RPBE//rev-vdW-DF2 gives the reaction RhCl(CO)2* → RhCl(CO)* + CO* on Rh(111) precovered with 15.9 Zn per nm² (1.01 nm² cell) a TS energy vs. gas-phase reactant of 0.09 eV and a difference in gas-referenced transition-state energy between the covered and clean surfaces (covered − clean) of 1.75 eV.

r²SCAN+rVV10//rev-vdW-DF2 gives the reaction Ir(cod)(Cp)* → Ir(cyclo[CCH2CH2CHCHCH2CH2CH])(Cp)* + H* on Ir(211) precovered with 7.7 CO per nm² (1.82 nm² cell, cod: 1,5-cyclooctadiene) (remark: the same calculation in rev-vdW-DF2 missed its lab check on clean surfaces' barriers; any barrier to entering the layer is left out) a TS energy vs. gas-phase reactant of -1.45 eV.

rev-vdW-DF2 predicts that H abstraction, Mo((CH3)3CN)2(N(CH3)2)2(ads) → Mo(CH3C(CH2)(CH3)N)((CH3)3CN)(N(CH3)2)2(ads) + H(ads), on Mo(321) with 16.2 B atoms/nm² preadsorbed (supercell area of 1.67 nm²) (remark: this method missed its lab check on clean surfaces' barriers; the barrier may be far too high, as the path may not begin at the reactant's lowest pose) has a TS energy vs. gas-phase reactant of -2.90 eV.

optB88-vdW//rev-vdW-DF2 predicts that the reaction CH3CH2I* → CH2CH2I* + H* on Ru(0001) precovered with 2.9 CH2CHCH2 per nm² (1.02 nm² cell) (remark: the same calculation in rev-vdW-DF2 missed its lab check on clean surfaces' barriers; any barrier to entering the layer is left out) has a TS energy vs. gas-phase reactant of -0.12 eV.

rev-vdW-DF2 predicts that Co(CO)3(NO)(ads) → Co(CO)3(ads) + NO(ads) on CoSi2(111) (Si termination, Co precoverage 5.4 nm⁻²) (supercell area of 1.12 nm²) (remark: this method missed its lab check on clean surfaces' barriers) has a TS energy vs. gas-phase reactant of -2.04 eV.